Simulation summary

1. interstitial H near the pseudomorphic Al0.25Ga0.75N/GaN(0001) interface, 2.5 Å into the Al0.25Ga0.75N from interface 1, the Ga face, (0001), of GaN against Al0.25Ga0.75N, bonded to 1 N at charge +1, bonded to 3 Ga at charge -1: TASK (remark: one site in one model; shallow levels aren't counted) equilibrium charge state with E_F = E_VBM of GaN 1 e, favored charge state under n-type-limit conditions, E_F = E_C of GaN -1 e
2. Ga dangling bond (backed by three N) with Si in place of the Ga near the interface of Al2SiO5 on GaN(0001), in the GaN, 0.8 Å away from interface 1 with Al2SiO5, gallium face (0001): HISS (remark: one site in one model; shallow levels aren't counted) equilibrium charge state with E_F = E_VBM of GaN 2 e, favored charge state under n-type-limit conditions, E_F = E_C of GaN 0.00 e
3. an N vacancy with added F near the interface of SiO2 on the polar faces of GaN, 1.3 Å into the GaN from interface 1, the Ga face, (0001), of GaN against SiO2: r²SCAN (remark: one site in one model; shallow levels aren't counted; its depth differs with its charge) equilibrium charge state with E_F = E_VBM of GaN 2 e, favored charge state under n-type-limit conditions, E_F = E_C of GaN 0.00 e
4. near-interface V_N, Si3N4 on the polar faces of GaN, amorphous Si3N4 on GaN(0001) (Ga face), interface no. 1, 3.4 Å from the interface into the Si3N4, site with 3 Si nearest neighbours: r²SCAN (remark: one site in one model; shallow levels aren't counted) equilibrium charge state with E_F = E_VBM of GaN 1 e, favored charge state under n-type-limit conditions, E_F = E_C of GaN 0.00 e
5. an N vacancy near the interface of Al2O3 on GaN(0001), 6.1 Å into the GaN from interface 2, the N face, (000-1), of GaN against Al2O3, at a site bonded to 4 Ga: HSE (remark: one site in one model; shallow levels aren't counted) equilibrium charge state with E_F = E_VBM of GaN 3 e, favored charge state under n-type-limit conditions, E_F = E_C of GaN -1 e